GGA-PBEsol predicts that TiSi2C3 (Pmm2) has an enthalpy of formation of -0.10 eV atom⁻¹.